Computed values

BiPbP12 [P-1] was studied in PBE+D3(BJ) (remark: doubtful: it includes the strain energy of another functional's geometry), where its heat of formation equals 0.1 eV per atom.
Within GGA-PBEsol, Co8GeSi7 [R3] (remark: doubtful: it includes the strain energy of another functional's geometry) is found to have a heat of formation of -0.6 eV per atom.
Within vdW-DF-C09, In8P3As2Sb3 [Pm] (remark: doubtful: it includes the strain energy of another functional's geometry) is found to have a heat of formation of -0.1 eV per atom.
Within GGA-PBEsol, Zn4SeTe3 [Amm2] is found to have a heat of formation of -0.4 eV per atom.